According to r2SCAN, tetragonal Cu1 Mn2 Sb4 Sr2 (P4mm) has a cell volume per atom of 26 Å³/atom.
According to r2SCAN, tetragonal Mn2 Ru4 Si2 Y1 (I4/mmm) has a cell volume per atom of 15 Å³/atom.
At the r2SCAN+rVV10 level, tetragonal CmAsTe (I4/mmm) shows a cell volume per atom of 26 Å³/atom.
At the r2SCAN level, tetragonal Al1 V4 (I4/mmm) (spin polarisation off) shows a cell volume per atom of 14 Å³/atom.
At the r2SCANh level, orthorhombic Li2 O2 Zn1 (Fdd2) shows a cell volume per atom of 10 Å³/atom.
According to r2SCAN, cubic Al1 Hf1 Mn2 (Fm$\bar{3}$m) has a cell volume per atom of 16 Å³/atom.
According to PBE, monoclinic Cs1 In1 S6 Sn2 (C2/m) has a cell volume per atom of 32 Å³/atom.
At the PBE level, tetragonal Ga4 Mn1 N5 (I$\bar{4}$) shows a cell volume per atom of 12 Å³/atom.